| formula | method | remark | result |
|---|---|---|---|
| arsenene/In2Se3-tet bilayer | r²SCAN+rVV10 with HSE06 band edges | this method failed a lab check: barrier for holes | valence-band edge of In₂Se₃-tet above that of arsenene 0.216 eV |
| film of VN (100) [Fm3̄m] on YSF (101̄0) [P6₃/mmc] | r²SCAN+rVV10 | this method failed a lab check: work of separation | interface separation energy 0.688 J m-2 |
| MoOs on amorphous HfO2 | r2SCAN | a learned potential made the glass; this method failed a lab check: effective work function on HfO₂ | effective work function of the metal on the dielectric 4.03 eV |
| film of ZrCoBi (110) [F4̄3m] on CuGaSe₂ (110) [I4̄2d] | r²SCAN+rVV10 | - | interface separation energy 1.41 J m-2; shortest interatomic distance across the interface 2.23 Å; interface dipole potential step ΔV -0.919 eV |